Computed values

Compound  Space group  Case  Functional  Remark  Result
Si2GeN4  P21/m  neutral N monovacancy (site 2 of 4), supercell of 28 atoms  HSE06 hybrid DFT  doubtful  total spin moment per cell 0.004 μ_B; largest local spin magnetic moment μ_spin 0.001 μ_B
Y2InN3  I4/mmm  neutral interstitial Li atom, supercell of 30 atoms  DFT (PBE)  doubtful: the moment doesn't fit the electron count, so bands are partly filled on this k-mesh  total spin moment per cell 0.554 μ_B; largest local spin magnetic moment μ_spin 0.041 μ_B
ordered AlP0.8As0.2  R3m  neutral Al monovacancy (site 3 of 5), supercell of 70 atoms  PBE+D3(BJ)  doubtful: the moment doesn't fit the electron count, so bands are partly filled on this k-mesh  total spin moment per cell 2.872 μ_B; largest local spin magnetic moment μ_spin 0.241 μ_B
BiSbTe3  -  Si substituting for Bi in a sheet, 25% Si  PBEsol+D3(BJ)  doubtful: the moment doesn't fit the electron count, so bands are partly filled on this k-mesh  total spin moment per cell 0.730 μ_B; largest local spin magnetic moment μ_spin 0.089 μ_B
MgSnO2  Pm  Al on the Mg site (site 2 of 3), 1 out of 6  r2SCAN+rVV10  doubtful  total spin moment per cell 0.500 μ_B; largest local spin magnetic moment μ_spin 0.037 μ_B
HgSnCO  R3m  neutral Hg monovacancy, supercell of 64 atoms  HSE06 hybrid DFT  doubtful  total spin moment per cell 2 μ_B
sinoite (Si2N2O)  -  S on the N site, 1 out of 12  DFT (PBEsol)  -  total spin moment per cell 1 μ_B; largest local spin magnetic moment μ_spin 0.110 μ_B
LiH  Fm-3m  neutral H vacancy, 54-atom cell  DFT (PBE)  -  total spin moment per cell 1 μ_B; largest local spin magnetic moment μ_spin 0.024 μ_B
wurtzite MgTe  -  neutral interstitial Li atom, supercell of 36 atoms  SCAN  -  total spin moment per cell 0.957 μ_B; largest local spin magnetic moment μ_spin 0.077 μ_B
CrFeO3  R-3  neutral Cr monovacancy, supercell of 40 atoms  PBEsol+U  -  total spin moment per cell 22 μ_B; largest local spin magnetic moment μ_spin 3.873 μ_B
Zn3In2O6  R3m  Al on the Zn site (site 3 of 3), 16.7% Al substitution  DFT (PBEsol)  doubtful  total spin moment per cell 0.118 μ_B; largest local spin magnetic moment μ_spin 0.026 μ_B
trigonal Se  P3221  substitutional Bi, 3.7% Bi substitution  r2SCAN+D3(BJ)  doubtful  total spin moment per cell 0.189 μ_B; largest local spin magnetic moment μ_spin 0.034 μ_B